Computed values

Q: What does HSE06 give for the point defect V_As^0 in Ca2Rh3As (space group R-3m, No. 166) (24-atom supercell, referenced to the pure elements) (remark: doubtful: it includes the strain energy of another functional's geometry)?
A: The formation energy is 4.39 eV.